First-principles data

compound & space group & case & method & remark & CBM depth below vacuum [eV] \\
\hline
potassium monophosphide (KP) & No. 19 & (010) face, outermost layer K, subsurface P and K, from the bulk band edges & HSE06 & - & 0.3 \\
chalcopyrite BeSiAs2 & I-42d & (101) surface, ending in half a plane of As over Be, from the bulk band edges & HSE06 & - & 3.4 \\
CoGeNa₂O₄ & No. 7 & (010) face, outermost layer O, subsurface NaCo, O and O, from the bulk band edges & r2SCAN+U & - & 2.6 \\
Ag₅F₈In & No. 12 & (110) face, outermost layer half a plane of Ag, subsurface Ag and F, from the bulk band edges & HSE06 & - & 5.4 \\
AsIn₂P & No. 122 & (110) face, outermost layer AsIn2P, subsurface AsIn2P, from the bulk band edges & r2SCAN+rVV10 & - & 4.7 \\
CrFeO₆Y₂ & No. 14 & (111) face, outermost layer O, subsurface 3 O, from the bulk band edges & r2SCAN+U & - & 3.9 \\
BiSbTe3 & P21/m & (100) surface, ending in Te over SbTe, from the bulk band edges & r2SCAN+rVV10 & - & 4.5 \\
Cl₄Cs₂Yb & No. 139 & (001) face, outermost layer Cl, subsurface Cs, from the bulk band edges & r2SCAN+rVV10 & The ionisation energy lies outside the usual range, so it may be wrong & 0.9 \\
CsSCN & Pnma & (001) surface, ending in S over Cs, from the bulk band edges & r2SCAN+rVV10 & - & 1.0 \\
Ge₂S₃Se & No. 8 & (20-1) face, outermost layer S, subsurface Se, from the bulk band edges & r2SCAN+rVV10 & - & 4.5 \\
α-silver gallium oxide & No. 166 & (01-12) face, outermost layer O, subsurface AgGa, from the bulk band edges & r²SCAN & - & 4.6 \\
AuGa₅Te₈ & No. 5 & (100) face, outermost layer half a plane of Te, subsurface Ga, from the bulk band edges & r2SCAN+rVV10 & - & 4.8 \\
B₉MgN & No. 166 & (0001) face, outermost layer Mg, subsurface 3 B, from the bulk band edges & r²SCAN & - & 3.4 \\
strontium sulfide (SrS) & No. 221 & (211) face, outermost layer SrS, subsurface SrS, from the bulk band edges & r²SCAN & - & 1.9 \\
CaF₅Fe & No. 14 & (001) face, outermost layer half a plane of F, subsurface F, Fe, F, F, F, 2 Ca, F, F, F, Fe, F, 2 F and F, from the bulk band edges & HSE06 & - & 4.4 \\
huntite-type neodymium ferroborate & - & (11-23) face, outermost layer O, subsurface 2 O and B, from the bulk band edges & HSE06 & 4f levels left out & 3.9 \\
AgPtF6 & P-1 & (01-1) surface, ending in F over F and 2 F, from the bulk band edges & HSE06 & - & 7.5 \\
LiBa3Ru2O9 & Cmcm & (110) surface, ending in Li1.5Ba (out of Li2Ba2) over O, from the bulk band edges & r²SCAN & - & 3.5 \\
Ge₇Si₂₅ & No. 1 & (001) face, outermost layer GeSi₃, subsurface GeSi₃ and 4 Si, from the bulk band edges & r²SCAN & - & 4.2 \\
Ge₇P₁₂Sr & No. 148 & (10-11) face, outermost layer Sr, subsurface Ge, from the bulk band edges & r²SCAN & - & 2.5 \\
Ba6Si2O & P21/c & (010) surface, ending in Ba over Ba and Si, from the bulk band edges & HSE06 & - & 1.6 \\
Ag₂Al₂Se₃Te & No. 5 & (001) face, outermost layer Ag, subsurface Te, from the bulk band edges & HSE06 & - & 3.7 \\
Mo₄O₁₁Y₄ & No. 55 & (010) face, outermost layer Y, subsurface Y and 4 O, from the bulk band edges & r2SCAN+U & - & 0.5 \\
AgF₅Hf & No. 71 & (001) face, outermost layer F, subsurface AgHfF₃, from the bulk band edges & HSE06 & - & 3.6 \\
Ba₃O₁₁Te₄ & No. 2 & (01-1) face, outermost layer O, subsurface O, half a plane of O, Te and Te, from the bulk band edges & r²SCAN & - & 2.4 \\
GaIn₃P₄ & No. 215 & (110) face, outermost layer InGaP₂, subsurface P, from the bulk band edges & r²SCAN & - & 4.3 \\
BaSrCu2S2F2 & P4mm & (100) surface, ending in BaCuSF over SrCuSF, from the bulk band edges & r²SCAN & - & 0.9 \\
perovskite bismuth indate & No. 33 & (100) face, outermost layer O, subsurface O and Bi, from the bulk band edges & HSE06 & - & 2.7 \\
AuInTi & No. 216 & (100) face, outermost layer half a plane of Au, subsurface TiIn, from the bulk band edges & r²SCAN & - & 4.1 \\
bismuth pentafluoride (BiF₅) & No. 87 & (100) face, outermost layer F, subsurface F, from the bulk band edges & HSE06 & - & 8.1 \\
Lu2ZnO4 & C2/m & (100) surface, ending in O over O and Lu, from the bulk band edges & r²SCAN & - & 3.4 \\
Ag₂O₈PdS₂ & No. 2 & (001) face, outermost layer O, subsurface AgO, from the bulk band edges & HSE06 & - & 4.2 \\